Computed values

monoclinic ZrO2 (space group P21/c), Al on Zr's site next to Ta on Zr's site, charge +1, spin 1/2, about C1 symmetry, nucleus: Zr with 7 O at 2.04 to 2.36 Å, 2.36 Å from the atom with the most spin
functional: HSE06
remark: a lower, rearranged state exists
e²qQ/h (⁹¹Zr): -39.1 MHz
EFG asymmetry parameter η: 0.76
atomic spin population (Voronoi partitioning): -0.009 electrons
s-orbital spin population in the atom's PAW sphere: -0.002 electrons
N<sub>p</sub>↑ − N<sub>p</sub>↓ in the atom's PAW sphere: -0.001 electrons
integrated d spin density inside the atomic PAW sphere: -0.006 electrons